Simulation summary

LiRbSe (P-6m2) was studied in RPA@r²SCAN (remark: doubtful: it includes the strain energy of another functional's geometry), where its formation energy equals -1.35 eV atom⁻¹.
Within OFR2, strontium superoxide (C2/c) (remark: doubtful: it includes the strain energy of another functional's geometry) is found to have a formation energy of -1.14 eV atom⁻¹.
Within rVV10, Sn3S5Te (P31m) is found to have a formation energy of -0.41 eV atom⁻¹.
rubidium aluminate (I-42d) was studied in RPA@r²SCAN, where its formation energy equals -2.86 eV atom⁻¹.
Within GGA-PBEsol, ScTiCu (P4/nmm) is found to have a formation energy of -0.11 eV atom⁻¹.
Within SevenNet-l3i5 (machine-learned potential), In3RhIr2Mg3 (P-62m) is found to have a formation energy of -0.33 eV atom⁻¹.
ScSi2NbO8 (I-4) was studied in SCAN+rVV10 (remark: doubtful: it includes the strain energy of another functional's geometry), where its formation energy equals -3.22 eV atom⁻¹.
AlPS2TeSe (P1) (1 + 1 superlattice) was studied in LDA (remark: doubtful: it includes the strain energy of another functional's geometry), where its formation energy equals -0.38 eV atom⁻¹.
Experiment gives LaAsO4 (P21/c) a formation enthalpy of -1556.9 kJ/mol (298 K). lanthanum arsenate (I41/amd) was studied in r²SCAN+rVV10, where its formation energy equals -2.64 eV atom⁻¹.
Ga2Mg6Sr (P4/mmm) was studied in PBEsol+D3(BJ), where its formation energy equals -0.20 eV atom⁻¹.
Within SOGGA, ZnRhTi (P4mm) is found to have a formation energy of -0.53 eV atom⁻¹.
Within OFR2, RhAu3Hf2 (P4mm) is found to have a formation energy of -0.70 eV atom⁻¹.
Within r²SCAN, Ca4Pd4LiZn (C2/m) is found to have a formation energy of -0.65 eV atom⁻¹.
BeOsSi (I4mm) was studied in RPA@r²SCAN, where its formation energy equals -0.47 eV atom⁻¹.
orthorhombic lanthanum tantalate was studied in r²SCAN, where its formation energy equals -3.52 eV atom⁻¹.
Within LDA, AlTiC2 (P4/mmm) is found to have a formation energy of -0.09 eV atom⁻¹.